Simulation summary

1. La₅O₁₂V₂ [C2/m], in the ferromagnetic phase: DFT-PBEsol net spin moment 0.05 μ_B/atom
2. Co₂Hf₃Si₅V₂ [Pmm2]: DFT-r2SCAN net spin moment 0.39 μ_B/atom
3. O₂PbV [R-3m], spin arrangement: tetrahedral: DFT-PBEsol net spin moment 0.00 μ_B/atom
4. Cu3Au-type Ni₃Pt: DFT (LDA) net spin moment 0.46 μ_B/atom [experiment: saturation moment per atom = 0.415 μB (Cu3Au type, 0 K, ordered state)]
5. Co₂FeZn [Fm-3m]: DFT-r2SCAN net spin moment 1.38 μ_B/atom
6. Fe₂Na₂OSe₂ [I4/mmm], moments aligned ↑↑↓↓: GAM net spin moment 0.00 μ_B/atom
7. Au₂Ta₅V [P-4m2]: MS-B86bl net spin moment 0.26 μ_B/atom
8. Mn₃W₅ [I4/mmm]: DFT (LDA) net spin moment 0.08 μ_B/atom
9. AgAl₄Co₃ [P3m1], in the unit cell of Co₃CuAl₄: v2-sregTM net spin moment 0.52 μ_B/atom
10. Gd₃OZn [R-3m], in the unit cell of MgGd₃O: LDA+U+SOC net spin moment 0.00 μ_B/atom
11. FeO₆ScTi₂ [R3]: WC net spin moment 0.30 μ_B/atom
12. Mo₃Se₆TaTe₂ [P3m1]: mBEEF net spin moment 0.06 μ_B/atom